First-principles data

crystal  symmetry  case  theory  remark  calculated band-gap energy [eV]
trigonal Hf₂CN₄  P-3m1, trigonal  +1% biaxial strain in the (0001) plane  r2SCAN0  -  4.46
orthorhombic BaPb₅ZrO₈  Immm, orthorhombic  -  HSE  -  1.67
monoclinic In₃GaAs₃Sb  Cm, monoclinic  -  TASK  doubtful: so small a gap may close between the k-points  0.04
rhombohedral Mg₂Hg₃Zn₂Se₇  R3m, rhombohedral  -  HSE  -  0.91
triclinic C₄Br₄S₃  P-1, triclinic  at 2 GPa  vdW-DF-cx  -  1.25
triclinic MnGe₂O₅  P-1, triclinic  on the lattice of HgGe2O5  r²SCAN  doubtful  1.35
CdHg7Te8  R3m  -  HSE  -  0.00
tetragonal LaAgIn₅  P4/mmm, tetragonal  -  WC  -  0.00